Calculated properties

Crystal, Space group, System, Method, Remark, Result
Ta₂V₃C₂N₃, "P3m1, trigonal", -, PBEsol+DMFT, -, maximum long-time d-shell magnetic moment in the paramagnetic phase 0.224 μ_B; largest unscreened (instantaneous) d-shell local moment 1.721 μ_B; quasiparticle mass enhancement 1/Z 1.204
Ti₂AuC MAX phase, -, -, PET-OMAD-S (machine-learned potential), -, ΔEf -0.74 eV per atom
InAlTe₃, "R32, rhombohedral", -, PET-OMAD-S (machine-learned potential), -, shear modulus (VRH average) 13.96 GPa; modulus of elasticity (Hill average) 38.46 GPa; elastic stiffness constant C11 78.23 GPa; elastic stiffness constant C12 47.53 GPa; elastic stiffness constant C13 35.85 GPa; elastic stiffness constant C33 77.51 GPa
WAl, "P4/nmm, tetragonal", -, HSE12s+SOC, -, theoretical bandgap energy 0.00 eV
PbGeTeO6, P312, -, PBEsol, without LO-TO splitting, highest-frequency Γ mode without LO–TO splitting 673 cm-1
SnSH₂, "Cm, monoclinic", -, AFQMC, -, E_coh 2.960 eV per atom
Sc₂AgAl, "P4/mmm, tetragonal", cell parameters taken from Sc₂CuAl, r2SCAN, -, mean nearest-neighbor separation 2.873 angstrom; average distance from the Ag site to its 8 nearest neighbors 2.872 angstrom
CIN, "R3m, rhombohedral", -, vdW-DF2, -, atomic volume 27.6 Å3/atom
BaMgAg₂Si, "I4̄m2, tetragonal", -, PET-MAD-S 1.6 (machine-learned potential), -, lowest zone-centre optic mode frequency (negative when imaginary) 64.96 cm-1
Nb3ZrS5Te3, P3m1, -, rVV10, -, atomic volume 23.4 Å3/atom
HfGeO₄, "Cmmm, orthorhombic", +3% equibiaxial strain in (001), MACE-MPA-0 (machine-learned potential), -, total energy per atom referenced to zero strain 18.80 meV per atom; mean in-plane stress (negative in compression) 8.571 GPa
CsRbAu₂I₂F₄, "Cm, monoclinic", -, AM05, doubtful: it includes the strain energy of another functional's geometry, ΔEf -1.39 eV per atom